formula  space group  case  theory  remark  result
ordered Sr₀.₅Ca₂.₅Mg₂(110) surface  P4/mmm  t_film = 8.4 Å  DFT (PBEsol)  -  density of states within about 0.2 eV of the Fermi level 1.054 states/eV per atom
YB  Cmcm  -  hybrid DFT (HSE06)  -  density of states within about 0.2 eV of the Fermi level 0.491 states/eV per atom; mean Fermi velocity 5.080 10⁵ m/s
Sc2Zn2Sn  -  (100) film, about 10 Å thick (on the ordered crystal's own axes), with Hf for the outermost Sc  hybrid DFT (HSE06)  -  density of states within about 0.2 eV of the Fermi level 0.585 states/eV per atom
TiTaSb  I4/mmm  -  OFR2  -  density of states within about 0.2 eV of the Fermi level 0.616 states/eV per atom
TaB₂ (tantalum diboride)  I4₁/amd  (100) facet, t_film = 6.4 Å  hybrid DFT (HSE06)  -  density of states within about 0.2 eV of the Fermi level 0.114 states/eV per atom
YTaN₂(010) surface  Pnma  t_film = 8.0 Å  hybrid DFT (HSE06)  -  density of states within about 0.2 eV of the Fermi level 0.263 states/eV per atom
TiCoAgAl(110) surface  P4mm  t_film = 4.0 Å  hybrid DFT (HSE06)  doubtful  density of states within about 0.2 eV of the Fermi level 0.645 states/eV per atom
TaW₃Mo₄(010) surface  Immm  t_film = 11.2 Å  hybrid DFT (HSE06)  -  density of states within about 0.2 eV of the Fermi level 0.498 states/eV per atom
Ru₂AlP(100) surface  Cmcm  t_film = 6.1 Å  r2SCAN+rVV10  doubtful  density of states within about 0.2 eV of the Fermi level 0.601 states/eV per atom
TiWO₃  C2/m  -  MS0  -  density of states within about 0.2 eV of the Fermi level 0.555 states/eV per atom
NbCoGe(100) surface  Pnma  t_film = 9.4 Å  hybrid DFT (HSE06)  -  density of states within about 0.2 eV of the Fermi level 0.181 states/eV per atom
YPtAg  Cmcm  -  LDA (VWN)  -  density of states within about 0.2 eV of the Fermi level 0.429 states/eV per atom
CaIrIn2  Cmcm  (001) surface, 8.0 Å film  vdW-DF-C09  -  density of states within about 0.2 eV of the Fermi level 0.517 states/eV per atom
CaZnPtGe₂(100) surface  I4̄m2  t_film = 8.3 Å  r2SCAN+SOC  -  density of states within about 0.2 eV of the Fermi level 0.390 states/eV per atom
Ca3AgIn2  P4/mmm  (110) surface, 10.5 Å film  hybrid DFT (HSE06)  doubtful  density of states within about 0.2 eV of the Fermi level 0.367 states/eV per atom
MoPt₂Ag  P4/mmm  -  DFT (r2SCAN)  -  density of states within about 0.2 eV of the Fermi level 0.545 states/eV per atom; mean Fermi velocity 5.648 10⁵ m/s
Pd₈ZnIn₂  -  (110)-oriented film, thickness ≈ 12 Å, indices referred to the ordered cell, Cd substituted for the outermost In  hybrid DFT (HSE06)  -  density of states within about 0.2 eV of the Fermi level 0.259 states/eV per atom
Ir₈Rh(100) surface  I4/mmm  t_film = 16.2 Å  HISS  -  density of states within about 0.2 eV of the Fermi level 0.747 states/eV per atom
La₂RhAs₂(112̄0) surface  P6₃/mmc  t_film = 6.4 Å  r2SCAN+rVV10  -  density of states within about 0.2 eV of the Fermi level 0.819 states/eV per atom
FeRhSe₂  P4̄m2  -  r2SCAN+D3(BJ)  -  density of states within about 0.2 eV of the Fermi level 0.408 states/eV per atom; mean Fermi velocity 4.234 10⁵ m/s
La₄SbSe₂S(110) surface  Imma  t_film = 15.2 Å  HISS  doubtful  density of states within about 0.2 eV of the Fermi level 0.380 states/eV per atom
Ra₂YMoO₆(110) surface  Fm3̄m  t_film = 11.9 Å  DFT (r2SCAN)  -  density of states within about 0.2 eV of the Fermi level 0.555 states/eV per atom
BaMgIn3  -  (100) film, about 7 Å thick, with Ga for the outermost In  DFT (r2SCAN)  -  density of states within about 0.2 eV of the Fermi level 0.584 states/eV per atom
Ca3Ag2Zn  P4/mmm  (110) surface, 10.2 Å film  DFT (LDA)  -  density of states within about 0.2 eV of the Fermi level 0.832 states/eV per atom